Calculated properties

We ran MS-B86bl on Ta2V2CrMn [No. 99] (remark: doubtful: it includes the strain energy of another functional's geometry) and found that its ΔH_mix relative to V4CrMn (P4/mmm) and Ta4CrMn (P4/mmm) is 24.29 meV per atom.